Simulation summary

Formula, Symmetry, Theory, Remark, Result
HfMoO7Te, R3, r2SCAN, -, total magnetic moment per atom 0.00 Bohr magnetons per atom
IrNaF6, R-3, r2SCAN, -, formation energy -2.08 eV/atom
Nd3GaO6, Cmc21, HSE06, 4f levels left out, calculated E_g 5.29 eV
orthorhombic CoLa2O4, -, r2SCAN+U, -, volumetric mass density 6.82 g/cm3; energy above the convex hull of competing phases 13 meV/atom